Computed values

bromine-terminated silicon (100) in the 2×1 reconstruction (one Br at each end of every dimer), one impact of a neutral 35 eV Ar atom, incident along the normal, aimed at a point 0.1 Å from the highest Si atom, on a line that passes 0.77 Å from Br 2.1 Å above the top and 0.10 Å from Si at the top, slab at 0 K by RPBE on r²SCAN geometries (remark: not checked against measurements; a longer run might end differently; one trajectory, not a mean) => lasting energy change (of the relaxed slab and whatever left it, at rest, over the untouched slab and the free projectile) 2.54 eV